Task: estimate the r2SCAN+rVV10//rev-vdW-DF2 result for H2O* + O* → 2 OH* on the Al/Co-terminated CoAl(110) surface (remark: the same calculation in rev-vdW-DF2 missed its lab check; a lower minimum lies just before the saddle; the slab's lower magnetic state isn't used; the top lies below the separated reactants or products).
Answer: activation barrier from the separately adsorbed reactants -0.09 eV

Task: estimate the r2SCAN+rVV10 result for w-Zn0.67Mg0.33O with 8.33% Y and 4.17% compensating vacancies on the cation sublattice (zero stress, one Zn26Mg16Y4O48 special quasirandom structure (SQS)) (remark: not checked against measurements).
Answer: electromechanical coupling kt² 14.8 %

Q: What does HSE06 + one-dimensional multiphonon theory give for Hg on the Si site in zinc-blende Si0.5Ge0.5 (space group F-43m) (atomically ordered alloy, net magnetization 3 μB/cell (q = +1), 2 μB/cell (q = 0)) (remark: the spin is unsure; such values missed their lab check badly, and real capture can be far faster)?
A: The direct multiphonon capture cross-section at 300 K (hole capture at charge 0) is 1.6e-14 cm², the direct multiphonon capture cross-section at 150 K (hole capture at charge 0) is 3.1e-14 cm², the direct multiphonon capture cross-section at 450 K (hole capture at charge 0) is 1.1e-14 cm², the direct multiphonon capture coefficient at 300 K (hole capture at charge 0) is 2.7e-07 cm³/s and the activation energy of the capture cross-section near 300 K (hole capture at charge 0) is -0.03 eV.

Task: estimate the B2GP-PLYP-D3(BJ)//ωB97X-D3(BJ) result for the gas-phase dissociation ZnEt(OSiMe3) → ZnEt + OSiMe3 (remark: not checked against measurements).
Answer: bond dissociation energy at 0 K 4.64 eV

Q: What does RPBE//rev-vdW-DF2 give for N(CH3)2 on Si-terminated tetragonal WSi2(112) (remark: the same calculation in rev-vdW-DF2 missed its lab check)?
A: The formation energy (against CH4(g), NH3(g) and H2(g)) is 1.47 eV.

Task: estimate the LAK with a full core hole on r2SCAN geometries result for an O atom (of a hydroxyl; neighbours Zn at 1.97 Å (which has 4 O), In at 2.12 Å (6 O); H at 0.971 Å; 0.97 Å from the defect) at interstitial H (charge +1; as a hydroxyl; nearest metals Zn at 2.4 Å, In at 2.7 Å, Zn at 2.9 Å, Ga at 3.0 Å and Zn at 3.0 Å) in a-InGaZnO4 obtained at a quenching rate of 3 K ps⁻¹ (convolved with a 1 eV broadening function, energies calibrated on the observed peak of ZnO) (remark: not checked against measurements; a learned potential made the glass; includes a lasting rearrangement of the glass).
Answer: peak cross-section of the O K-edge absorption (1st of 3 peaks) 1.06 Mb, peak cross-section of the O K-edge absorption (2nd of 3 peaks) 1.02 Mb and peak cross-section of the O K-edge absorption (3rd of 3 peaks) 0.45 Mb

Task: estimate the DD-RSH-CAM result for Pt on the Zr site in polar orthorhombic ZrO2.
Answer: lowest stable charge -4 e

Q: What does optB88-vdW//PBE0-D3(BJ) give for the gas-phase reaction CH3NCNCH3 → CH3NC + CH3N (remark: not checked against measurements)?
A: The reaction enthalpy at 298 K is 347.1 kJ/mol.

Task: estimate the r2SCAN+rVV10 result for SiH3(NEt2) adsorbed on bare α-Al2O3(0001) (molecular adsorption, coverage 0.73 nm⁻²) (remark: partly dissociated, with a bond stretched by over 18%; at best metastable, as a reacted form is lower in r2SCAN+rVV10).
Answer: net Bader charge on the adsorbate 0.03 e and vacuum level shift on adsorption -0.37 eV

Task: estimate the LDA result for Y-doped tetragonal (P42/nmc) HfO2 with Y on 6.25% of cation sites and compensating vacancies on 1.56% of O sites (epitaxially strained to the (001) plane of the polar phase at +1% biaxial strain, in its own lowest-energy orientation, single Hf30Y2O63 SQS) (remark: not checked against measurements; the tetragonal cell is distorted, and is tetragonal only on average).
Answer: shortest edge of the pseudocubic cell 5.042 Å, middle edge of the pseudocubic cell 5.044 Å and longest edge of the pseudocubic cell 5.246 Å

Task: estimate the RPBE//rev-vdW-DF2 result for Ru(EtCp)2 adsorbed on Ru(0001) precovered with 7.5 NH per nm² (1.59 nm² cell) (remark: the same calculation in rev-vdW-DF2 missed its lab check on clean surfaces).
Answer: adsorption energy (negative if bound) 0.43 eV

Q: What does r2SCAN-D4//ωB97X-D3(BJ) give for cleavage of the LuBr–Br bond in gas-phase LuBr2 (remark: not checked against measurements)?
A: The bond dissociation energy at 0 K is 4.25 eV.